Calculated properties

Li₂P₃ (C2/m) by DFT (r2SCAN) -> avg. Bader vol. (Li) 3.8 Å^3, avg. Bader vol. (P) 26.3 Å^3
TiY₂S₅ (Pnma) by DFT (r2SCAN) -> stiffness matrix element C11 128 GPa, stiffness matrix element C12 74.6 GPa, stiffness matrix element C13 49.8 GPa, stiffness matrix element C22 180 GPa, stiffness matrix element C23 64.7 GPa, stiffness matrix element C33 150 GPa